Calculated properties

hybrid DFT (HSE06) run on SrCu2Te2 [I4/mmm, tetragonal] finished: formation energy from the elements = -0.82 eV atom⁻¹
hybrid DFT (HSE06) run on Hf2Cr3Mn [R-3m, rhombohedral] finished: V/N = 14.2 Å³ per atom
SevenNet-0 (machine-learned potential) run on Rb2YScSe3S [Pm] finished: shear sound speed (polycrystalline) = 2.223 km/s, Debye temperature from elastic constants = 239.9 K
DFT (r2SCAN) run on Hf2TiZr6Ag3 [Cmmm, orthorhombic], biaxially strained by -1.5% in the (001) plane finished: unit cell dimension a = 4.387 Å, unit cell dimension b = 13.18 Å, c lattice constant = 8.591 Å, density ρ = 8.529 g/cm³, mean nearest-neighbor separation = 3.049 Å, minimum first-shell distance around Ti = 3.079 Å
hybrid DFT (HSE06) run on stannite-type Cu2ZnGeTe4, +0.75% [100] uniaxial strain finished: calculated direct band gap = 0.559 eV, strain-induced change in total energy = 0.190 meV per atom, uniaxial stress σ (positive in tension) = 0.363 GPa
GAM run on MgK2ZnF6 [Fm-3m] finished: effective mass of electrons = 0.54 mₑ
DFT-PBEsol run on GdPdSb [F-43m, cubic] finished: lowest Γ-point phonon frequency excluding acoustic modes (imaginary reported as negative) = 141.8 cm-1
PET-OMAD-S (machine-learned potential) run on MgZrZn2 [Amm2, orthorhombic] finished: lowest Γ-point phonon frequency excluding acoustic modes (imaginary reported as negative) = 96.70 cm-1
DFT-PBEsol run on MgLaAgP2 [P3m1, trigonal] finished: lowest Γ-point phonon frequency excluding acoustic modes (imaginary reported as negative) = 93.72 cm-1, average high-frequency dielectric constant = 13.42, average linear CTE at 300 K = 11.90 ×10⁻⁶ K⁻¹, basal-plane linear expansion coefficient α⊥ at 300 K = 11.60 ×10⁻⁶ K⁻¹, c-axis coefficient of thermal expansion (CTE) at 300 K = 12.52 ×10⁻⁶ K⁻¹, Gruneisen gamma at 300 K = 1.595
DFT (r2SCAN) run on Ti2ZnSi [P4/mmm] (remark: doubtful) finished: unscreened plasma frequency along c = 2.888 eV, ρ0λ along c = 29.32 10⁻¹⁶ Ω m²
MS2 run on Rb2CuAuC4 [Pmmm] finished: V/N = 26.2 Å³ per atom
SCAN+rVV10 run on MgPb4Se5 [R3m, rhombohedral] finished: effective mass of electrons = 0.74 mₑ